Formula; System; Functional; Remark; Harmonic vibrational frequency [1/cm]
α-cristobalite SiO2(101) with 4.9 single silanols per nm²; "band of the C-C stretch of CH bonded to two C and Hf (the lower in wavenumber of 2 such; one mode per cell) at the reacting site after the step O-Hf(C5H5)(NMe2)2* → O-HfH(C5H5)(NMe2)* + MeN=CH2 (earlier: HfCp(NMe2)3 binds at O-H and loses NMe2 as HNMe2), 1.6 nm² cell"; rev-vdW-DF2; "such values missed their lab check in r2SCAN+rVV10; the product may have lower forms"; 1124